Simulation summary

With r²SCAN, we obtain for an O atom (bonded to 1 Ga and 2 Zn; 3.69 Å from the defect) at an O vacancy holding two H (charge +2; as one H on metal and a hydroxyl; the missing O was bonded to 2 Ga and 1 Zn; nearest metals Ga at 1.7 Å, Ga at 2.1 Å, Zn at 2.2 Å, Zn at 3.3 Å and Zn at 3.5 Å) in amorphous ternary oxide containing gallium and zinc in a mole ratio of 1 to 1 (remark: such values missed their lab check; a learned potential made the glass) a quadrupole coupling C_Q of ¹⁷O of 4.79 MHz and a field-gradient asymmetry η of 0.26.
Calculations on an O atom (bonded to 3 Ga; 3.16 Å from the defect) at interstitial H (charge -1; as H on metal; nearest metals Ga at 1.5 Å, Ga at 2.7 Å, Ga at 2.9 Å, Ga at 3.1 Å and Ga at 3.4 Å) in Ga2O3 in the amorphous state with LAK on r2SCAN geometries (remark: such values missed their lab check; a learned potential made the glass; usually not the lowest form at this charge) yield a quadrupole coupling C_Q of ¹⁷O of 5.86 MHz.
Calculations on an O atom (bonded to 1 Ga and 3 Zn; 3.00 Å from the defect) at an O vacancy (charge +2; the missing O was bonded to 2 Ga and 1 Zn; nearest metals Ga at 1.9 Å, Ga at 2.0 Å, Zn at 2.7 Å, Zn at 2.8 Å and Zn at 3.2 Å) in amorphous InGaZnO4 (cooled at 3 K/ps) with LAK on r2SCAN geometries (remark: such values missed their lab check; a learned potential made the glass; the sign means little, as η is near 1) yield a quadrupole coupling C_Q of ¹⁷O of 2.20 MHz.
Calculations on an O atom (bonded to 4 In; 3.37 Å from the defect) at interstitial H (charge -1; as H on metal; nearest metals Zn at 1.6 Å, In at 1.9 Å, Zn at 2.4 Å, Zn at 2.7 Å and In at 2.8 Å) in amorphous ternary oxide containing indium and zinc in a mole ratio of 1 to 1 with r²SCAN (remark: such values missed their lab check; a learned potential made the glass; usually not the lowest form at this charge) yield a quadrupole coupling C_Q of ¹⁷O of 2.95 MHz and a field-gradient asymmetry η of 0.01.
With LAK on r2SCAN geometries, we obtain for an O atom (bonded to 2 In and 1 Ga at 1.84 to 2.20 Å) in amorphous phase of In-Ga-Zn-O with 1:3:6 cation stoichiometry (melt-quench model no. 3, without defects) (remark: such values missed their lab check; a learned potential made the glass) a quadrupole coupling C_Q of ¹⁷O of 5.02 MHz.
Calculations on an O atom (bonded to 2 In and 1 Zn at 1.99 to 2.07 Å) in amorphous phase of In-Ga-Zn-O with 3:1:2 cation stoichiometry (melt-quench model no. 6, without defects) with LAK on r2SCAN geometries (remark: such values missed their lab check; a learned potential made the glass) yield a quadrupole coupling C_Q of ¹⁷O of -4.25 MHz.
Calculations on an O atom (bonded to 2 In and 1 Ga; to 3 In and 1 Ga without the defect; 2.28 Å from the defect) at interstitial H (charge -1; as a hydroxyl; nearest metals Ga at 2.4 Å, In at 2.4 Å, Zn at 2.5 Å, Zn at 2.7 Å and In at 3.1 Å) in amorphous phase of In-Ga-Zn-O with 2:2:1 cation stoichiometry with HSE06 on r2SCAN geometries (remark: such values missed their lab check; a learned potential made the glass; metals trap two of the electrons, and in HSE06 such forms are almost never as stable as charge +1; includes a lasting rearrangement of the glass) yield a quadrupole coupling C_Q of ¹⁷O of 3.97 MHz.
With LAK on r2SCAN geometries, we obtain for an O atom (bonded to 3 Ga; 2.60 Å from the defect) at an O vacancy holding one H (charge +1; as H on metal; the missing O was bonded to 3 Ga; nearest metals Ga at 1.8 Å, Ga at 2.2 Å, Ga at 2.4 Å, Ga at 3.3 Å and Ga at 3.5 Å) in amorphous Ga-Zn oxide (Ga:Zn = 5:1) (remark: such values missed their lab check; a learned potential made the glass) a quadrupole coupling C_Q of ¹⁷O of 5.08 MHz.
Calculations on an O atom (bonded to 1 In and 2 Ga; 2.89 Å from the defect) at interstitial H (charge +1; as a hydroxyl; nearest metals Ga at 2.4 Å, In at 2.7 Å, In at 2.8 Å, Ga at 2.9 Å and Zn at 3.0 Å) in amorphous phase of In-Ga-Zn-O with 2:1:1 cation stoichiometry with r²SCAN (remark: such values missed their lab check; a learned potential made the glass) yield a quadrupole coupling C_Q of ¹⁷O of 4.37 MHz and a field-gradient asymmetry η of 0.56.
With r²SCAN, we obtain for an O atom (neighbours Ga at 1.86 Å (which has 4 O), Ga at 1.88 Å (4 O), Ga at 1.88 Å (4 O); 2.98 Å from the defect) at an O vacancy holding one H (charge +1; as H on metal; the missing O was bonded to 1 In, 1 Ga and 1 Zn; nearest metals Zn at 1.8 Å, In at 2.2 Å, Ga at 2.7 Å, Zn at 3.3 Å and Zn at 3.7 Å) in amorphous phase of In-Ga-Zn-O with 1:3:2 cation stoichiometry (remark: such values missed their lab check; a learned potential made the glass) a quadrupole coupling C_Q of ¹⁷O of 5.58 MHz and a field-gradient asymmetry η of 0.23.
With HSE06 on r2SCAN geometries, we obtain for an O atom (bonded to 2 In and 2 Zn; 2.96 Å from the defect) at an O vacancy holding two H (charge 0; as two H on metals; the missing O was bonded to 1 In, 1 Ga and 2 Zn; nearest metals Ga at 1.9 Å, Zn at 2.1 Å, Zn at 2.1 Å, In at 2.4 Å and Zn at 3.3 Å) in amorphous phase of In-Ga-Zn-O with 2:1:3 cation stoichiometry (remark: such values missed their lab check; a learned potential made the glass) a quadrupole coupling C_Q of ¹⁷O of 5.83 MHz.
Calculations on an O atom (bonded to 3 In and 1 Ga; 2.56 Å from the defect) at an O vacancy (charge 0; the missing O was bonded to 4 In; nearest metals In at 1.9 Å, In at 2.1 Å, In at 2.2 Å, In at 2.6 Å and In at 3.6 Å) in amorphous ternary oxide containing indium and gallium in a mole ratio of 2 to 1 with LAK on r2SCAN geometries (remark: such values missed their lab check; a learned potential made the glass; it may ionize in a larger cell) yield a quadrupole coupling C_Q of ¹⁷O of 2.18 MHz.
With LAK on r2SCAN geometries, we obtain for an O atom (bonded to 1 In and 3 Zn at 1.93 to 2.32 Å) in amorphous phase of In-Ga-Zn-O with 4:2:3 cation stoichiometry (melt-quench model no. 4, without defects) (remark: such values missed their lab check; a learned potential made the glass) a quadrupole coupling C_Q of ¹⁷O of 2.84 MHz.
With HSE06 on r2SCAN geometries, we obtain for an O atom (bonded to 3 In and 1 Zn; 3.45 Å from the defect) at interstitial H (charge +1; as a hydroxyl; nearest metals Zn at 2.2 Å, Zn at 2.3 Å, In at 2.7 Å, In at 2.7 Å and In at 2.8 Å) in amorphous phase of In-Ga-Zn-O with 4:1:1 cation stoichiometry (remark: such values missed their lab check; a learned potential made the glass; includes a lasting rearrangement of the glass) a quadrupole coupling C_Q of ¹⁷O of 1.85 MHz.
Calculations on an O atom (bonded to 3 In and 1 Ga at 1.93 to 2.30 Å) in amorphous ternary oxide containing indium and gallium in a mole ratio of 3 to 1 (melt-quench model no. 1, without defects) with r2SCAN with semicore states (remark: such values missed their lab check; a learned potential made the glass) yield a quadrupole coupling C_Q of ¹⁷O of 2.58 MHz.
With LAK on r2SCAN geometries, we obtain for an O atom (bonded to 4 In; 4.00 Å from the defect) at an O vacancy (charge 0; the missing O was bonded to 3 In; nearest metals In at 1.9 Å, In at 2.5 Å, In at 2.5 Å, In at 3.1 Å and In at 3.3 Å) in amorphous In-Zn oxide (In:Zn = 5:1) (remark: such values missed their lab check; a learned potential made the glass; it may ionize in a larger cell) a quadrupole coupling C_Q of ¹⁷O of 2.50 MHz.
Calculations on an O atom (bonded to 1 In, 1 Ga and 1 Zn at 1.82 to 2.08 Å) in amorphous In-Ga-Zn oxide (In:Ga:Zn = 1:1:4) (defect-free, quenched sample 4) with r2SCAN with semicore states (remark: such values missed their lab check; a learned potential made the glass) yield a quadrupole coupling C_Q of ¹⁷O of 5.11 MHz.
With HSE06 on r2SCAN geometries, we obtain for an O atom (bonded to 1 In and 3 Zn; 3.24 Å from the defect) at interstitial H (charge +1; as a hydroxyl; nearest metals Zn at 2.4 Å, Zn at 2.5 Å, Zn at 2.5 Å, Zn at 2.5 Å and In at 2.6 Å) in amorphous In-Zn oxide (In:Zn = 1:3) (remark: such values missed their lab check; a learned potential made the glass) a quadrupole coupling C_Q of ¹⁷O of -3.20 MHz.
Calculations on an O atom (bonded to 4 Zn at 1.95 to 2.03 Å) in amorphous Ga-Zn oxide (Ga:Zn = 1:5) (defect-free, quenched sample 2) with r2SCAN with semicore states (remark: such values missed their lab check; a learned potential made the glass; the sign means little, as η is near 1) yield a quadrupole coupling C_Q of ¹⁷O of -2.24 MHz.
With r2SCAN with semicore states, we obtain for an O atom (bonded to 3 In and 1 Ga at 1.91 to 2.27 Å) in amorphous ternary oxide containing indium and gallium in a mole ratio of 1 to 1 (melt-quench model no. 2, without defects) (remark: such values missed their lab check; a learned potential made the glass) a quadrupole coupling C_Q of ¹⁷O of -0.96 MHz.
Calculations on an O atom (bonded to 2 In and 1 Ga; to 2 In, 1 Ga and 1 Zn without the defect; 2.26 Å from the defect) at an O vacancy holding two H (charge +2; as one H on metal and a hydroxyl; the missing O was bonded to 2 In, 1 Ga and 1 Zn; nearest metals Zn at 1.9 Å, In at 2.2 Å, Ga at 2.4 Å, In at 2.6 Å and Zn at 3.2 Å) in amorphous In-Ga-Zn oxide (In:Ga:Zn = 2:1:2) with HSE06 on r2SCAN geometries (remark: such values missed their lab check; a learned potential made the glass) yield a quadrupole coupling C_Q of ¹⁷O of 5.01 MHz.
Calculations on an O atom (bonded to 2 In, 1 Ga and 1 Zn at 1.92 to 2.38 Å) in amorphous phase of In-Ga-Zn-O with 1:1:2 cation stoichiometry (melt-quench model no. 3, without defects) with r2SCAN with semicore states (remark: such values missed their lab check; a learned potential made the glass) yield a quadrupole coupling C_Q of ¹⁷O of 2.15 MHz.
Calculations on an O atom (neighbours Ga at 1.85 Å (which has 3 O), Zn at 2.03 Å (5 O), In at 2.26 Å (6 O), In at 2.33 Å (5 O); 2.81 Å from the defect) at an O vacancy holding one H (charge +1; as H on metal; the missing O was bonded to 2 In, 1 Ga and 1 Zn; nearest metals Ga at 1.9 Å, In at 2.4 Å, In at 2.5 Å, Zn at 2.6 Å and In at 3.4 Å) in amorphous phase of In-Ga-Zn-O with 3:1:1 cation stoichiometry with HSE06 on r2SCAN geometries (remark: such values missed their lab check; a learned potential made the glass) yield a quadrupole coupling C_Q of ¹⁷O of -3.52 MHz and a field-gradient asymmetry η of 0.59.